Computed values

Within mBJ+SOC, carbon dioxide in No. 136 (under 4 GPa pressure) is found to have a theoretical band-gap energy of 8.95 eV.

Within DFT-PBEsol, Al₂InN₂Sb in No. 156 is found to have a density of states within about 0.2 eV of the Fermi energy of 0.228 states/eV per atom.

NiCo₂W in No. 123 (+1.2% uniaxial strain parallel to [001]) was studied in r2SCAN+rVV10 (remark: doubtful: the average over energy may be far from the value at the Fermi level itself, and can even change the other way), where its density of states within about 0.2 eV of the Fermi energy equals 0.521 states/eV per atom.

Within optB88-vdW, SrAuSn3 in I4mm is found to have a density of states within about 0.2 eV of the Fermi energy of 0.314 states/eV per atom.